Simulation summary

Formula; Space group; Case; Method; Result
Co₅GeB₂; #140; -; r2SCAN; cell volume per atom 9.6 Å3/atom
ZrGaCl; #129; (001) facet; r2SCAN; surface energy per unit area 0.06 J m⁻²
AlBeMgAgTe₄; #82; -; r²SCAN+rVV10; net magnetization 0.00 Bohr magnetons per atom
Cd₆Cs₂Te₇; #102; -; r²SCAN+rVV10; bulk modulus 23 GPa
ZnCdCa₃As₂S₂; #160; -; HSE06; theoretical bandgap energy 1.61 eV
ZnAl2As2Te; Cmc21; -; r²SCAN, without spin-orbit coupling, averaged at 300 K, over all directions; avg. mh* 0.65 mₑ
TiFeSr₂O₆; #87; (100) facet; r2SCAN; surface energy per unit area 1.04 J m⁻²
In₂Ge₂S₅; #33; (010) facet; r2SCAN; surface energy per unit area 0.31 J m⁻²